{"formula": "Sc2Zr2Co2In5", "sg": "P2/m", "xc": "r²SCAN", "rigidity modulus [GPa]": 49, "Young's modulus [GPa]": 123}
{"formula": "GaAlP2", "sg": "P-4m2", "case": "(112) surface", "xc": "r²SCAN", "valence band maximum below the vacuum level [eV]": 5.8}
{"formula": "ErIrGa", "sg": "No. 62", "xc": "r²SCAN", "remark": "4f moments left out", "magnetization M [Bohr magnetons per atom]": 0.0}
{"formula": "Nb9O21(AsO4)", "sg": "No. 5", "xc": "r2SCAN+rVV10", "magnetization M [Bohr magnetons per atom]": 0.0}
{"formula": "Pd4AuCd3", "sg": "Pmmm", "case": "(112) surface", "xc": "RPBE", "RPBE adsorption energy of O [eV]": 1.61, "CO adsorption energy (RPBE) [eV]": -0.95, "relative adsorption energy E_ad(O) − E_ad(CO) at the RPBE level [eV]": 2.565}
{"formula": "Bi7FeAl8(BO3)16", "sg": "No. 5", "xc": "r²SCAN", "remark": "the magnetic order is undecided", "maximum local moment m_max [Bohr magnetons]": 3.69, "saturation magnetization [T]": 0.05, "E(lowest non-FM order) − E(FM) [meV per magnetic atom]": 0.0}
{"formula": "Ta3B2", "sg": "No. 127", "xc": "GGA-PBEsol", "rigidity modulus [GPa]": 199, "Young's modulus [GPa]": 481}
{"formula": "LaLuO3 (lanthanum lutetium oxide)", "sg": "No. 62", "case": "ion: O, by: vacancy, directions: 1", "xc": "a search for hops corrected in HSE06 (with a learned potential, which alone relaxed some or all structures)", "remark": "here with no correction for the supercell's size", "O vacancy migration barrier along the lowest-energy path (HSE06) [eV]": 0.46}
{"formula": "Ni6Cd2CN", "sg": "P4/mmm", "case": "(001) surface", "xc": "RPA, on RPBE's structures", "E_ads^RPA(CO) [eV]": -1.51}
{"formula": "BaCd2O3", "sg": "No. 59", "case": "neutral O vacancy defect", "xc": "r²SCAN", "vacancy-induced change in total magnetic moment [Bohr magnetons]": 0.00}
{"formula": "cubic perovskite SrCrO3", "sg": "Pm-3m", "xc": "r²SCAN", "cell volume per atom [Å³/atom]": 11}
{"formula": "CdSc2O4", "sg": "No. 227", "xc": "r2SCAN+rVV10", "bulk modulus B_0 [GPa]": 160}